When In₂AlN₃ (Cmc2₁) is calculated with r²SCAN+rVV10, the hole effective mass in the heaviest direction is 2.32 mₑ, the splitting between the top two valence bands at the VBM is 0.01 eV, the minimum splitting between the top two valence bands near the VBM is 0.00 eV and the splitting between the spin-up and spin-down valence band maxima is 0.00 eV.
We ran r²SCAN+rVV10 on BaCdAsF (P4/nmm) and found that its hole effective mass in the heaviest direction is 45.83 mₑ, its splitting between the top two valence bands at the VBM is 0.00 eV, its minimum splitting between the top two valence bands near the VBM is 0.00 eV and its splitting between the spin-up and spin-down valence band maxima is 0.00 eV.